Computed values

Compound & Space group & Method & Formation energy [eV/atom] & measured \\
\hline
tetragonal Mg$_4$HgO$_5$ & No. 87 & hybrid DFT (HSE06) & -2.2 & - \\
hexagonal MgPt$_2$ & No. 189 & DFT (LDA) & -0.6 & - \\
chalcopyrite AgGaSe2 & I-42d & hybrid DFT (HSE06) & -0.6 & formation enthalpy -239.4 kJ/mol (298 K, EMF) \\
Ca4MgTe4S & Immm & DFT (PBEsol) & -1.6 & - \\
NaTl2AlF6 & Fm-3m & WC & -2.7 & - \\
KNaSrSn & F-43m & RPA@r²SCAN & -0.3 & - \\
Mg2Hg4S3Se3 & P2/m & DFT (PBEsol) & -0.5 & - \\
Pd3AgCu2 & P4/mmm & DFT (LDA) & -0.1 & - \\